Crystal & Space group & System & Theory & Remark & Total magnetic moment per cell [μB] & Highest spin moment of any atom [μB] \\
\hline
Ga6Se5S & P3m1 & Hg substituting for Ga (site 4 of 6), 1 in 24 & rVV10 & doubtful & 0.233 & 0.019 \\